Within PET-OMat-S (machine-learned potential), LuAgS2 [I4_1md, #109] is found to have an average volume per atom of 21.3 Å³/atom. Within r²SCAN, Cu4MgSn [C2/m, #12] is found to have an average volume per atom of 14.4 Å³/atom. Within optB88-vdW, Ga5Sn3 [P4/mmm] is found to have an average volume per atom of 23.9 Å³/atom. Within r²SCAN, Ni3Ag6InSb [Cm, #8] (-0.5% axial strain in the [010] direction) is found to have an average volume per atom of 16.2 Å³/atom. ScTiMn4 [P4/mmm] was studied in SOGGA, where its average volume per atom equals 12.7 Å³/atom. Y3Si2C2 [I4/mmm, #139] was studied in HSE06, where its average volume per atom equals 17.8 Å³/atom. Within PBEsol, YZn2AlGa [P222_1, #17] is found to have an average volume per atom of 17.7 Å³/atom. TiMo3N4 [P2/m, #10] was studied in r²SCAN, where its average volume per atom equals 9.9 Å³/atom. UCo2Ni2In [C222_1, #20] was studied in SevenNet-0 (machine-learned potential), where its average volume per atom equals 14.2 Å³/atom. LiCaFeO3 [C2, #5] was studied in PBEsol (remark: doubtful: it relaxed to a cell whose proportions differ from the given one's by over 8%), where its average volume per atom equals 11.0 Å³/atom. Lu2Br5 [P2_1/m, #11] was studied in r2SCAN+D3(BJ), where its average volume per atom equals 28.1 Å³/atom. Within r²SCAN, CrB-type LaGa [Cmcm] is found to have an average volume per atom of 28.0 Å³/atom. Within HSE06+D3(BJ), C10H4Bi2S2 [P2_1/c, #14] (remark: doubtful: the cell isn't fully relaxed) is found to have an average volume per atom of 13.6 Å³/atom. CuCo3Al2 [P4/mmm, #123] was studied in PBEsol, where its average volume per atom equals 11.1 Å³/atom. Within HISS, Mg4Sc6HfZr [I4/mmm, #139] (ε_biax = -2% in the (001) plane) is found to have an average volume per atom of 23.5 Å³/atom. Within PBEsol, Cr3FeCo4 [P2/m, #10] is found to have an average volume per atom of 10.2 Å³/atom.